Computed values

compound; space group; method; result
CsRbCu2F8; I-4; r²SCAN shifted to the HSE06 gap; "RI (long-wavelength limit) 1.60; electronic part of the relative permittivity (εel) 2.55; n at 589 nm 1.63; Δn(λ → ∞) 0.257; Δn at 589 nm 0.291; V-number 26"
Ba-Ni-Ag-Au compound Ba8NiAgAu2; P2/m, No. 10; DFT-r2SCAN; "elastic constant C44 8.5 GPa; elastic constant C55 8.1 GPa; elastic constant C66 7.2 GPa; elastic constant C15 0.7 GPa; elastic constant C25 -0.2 GPa; elastic constant C35 0.5 GPa"
Y2Ni5Ge3 (yttrium nickel germanide); Cmc21, No. 36; DFT-r2SCAN; "Ni–Ge nearest-neighbor distance 2.27 Å; Y–Ni nearest-neighbor distance 2.88 Å; Y–Ge nearest-neighbor distance 2.90 Å"
KAg(SO4)2; P-1, No. 2; DFT-r2SCAN; enthalpy of formation -1.3 eV/atom